1. the aqueous cleavage of the B-O bond of B(OH)F-OSi(OH)3 (a cluster model of borosilicate glass) by HF, 3 further explicit waters, etchant at 1 mol/L, associative path: ωB97M-V/SMD//B3LYP-D4 (remark: this method missed its lab check) ΔE_elec of the product complex vs. separated reactants -66.6 kJ/mol
2. aqueous cleavage of the Ge-F bond of Ge(OH)3-F by H2O2 (keeping its O-O bond), 3 further explicit waters, etchant at 1 mol/L, associative path: ωB97M-V/SMD//B3LYP-D4 (remark: this method missed its lab check) ΔE_elec of the product complex vs. separated reactants -11.8 kJ/mol
3. aqueous cleavage of the Ge-Ge bond of GeH3-GeH3 (a cluster model of germanium) by HF, 3 further explicit waters, etchant at 1 mol/L, direct path with no adduct: ωB97M-V/SMD//B3LYP-D4 (remark: this method missed its lab check; a structure keeps a stray imaginary mode) ΔE_elec of the product complex vs. separated reactants -10.0 kJ/mol
4. HF/H₃PO₄-induced Si–O scission in Si(OSiH₃)₂F-OSiH₃ (a cluster mimicking SiO₂) in aqueous medium, 3 further explicit waters, etchant at 1 mol/L, its parts already together, associative path: ωB97M-V/SMD//B3LYP-D4 (remark: this method missed its lab check) ΔE_elec of the product complex vs. separated reactants -36.5 kJ/mol
5. SiH₂(OH)-Ge(SiH₃)₃ + H₂O₂ reaction in water (Si–Ge bond oxidation, cluster model of SiGe), 3 further explicit waters, etchant at 1 mol/L, multistep oxidation: ωB97M-V/SMD//B3LYP-D4 (remark: this method missed its lab check) ΔE_elec of the product complex vs. separated reactants -479.6 kJ/mol
6. H₂SO₄-mediated In–O bond scission in the In₂O₃ model cluster In(OH)₂(H₂O)-OIn(OH)₂(H₂O) in water, 3 further explicit waters, etchant at 1 mol/L, its parts already together, a path on which the metal first binds the new group: ωB97M-V/SMD//B3LYP-D4 (remark: this method missed its lab check; includes the metal's uptake of water; the metal may hold too few waters; forms with a further bridge, which can be much lower, were left out) ΔE_elec of the product complex vs. separated reactants -195.6 kJ/mol
7. the aqueous cleavage of the Si-Ge bond of SiH(OH)2-GeH3 (a cluster model of SiGe) by F⁻, 3 further explicit waters, etchant at 1 mol/L, associative path: ωB97M-V/SMD//B3LYP-D4 (remark: this method missed its lab check) ΔE_elec of the product complex vs. separated reactants -132.9 kJ/mol
8. splitting of the silicon model compound Si(SiH₃)(OH)F-SiH₃ at the Si-Si bond by HF in water, 3 further explicit waters, etchant at 1 mol/L, associative path: ωB97M-V/SMD//B3LYP-D4 (remark: this method missed its lab check) ΔE_elec of the product complex vs. separated reactants -155.6 kJ/mol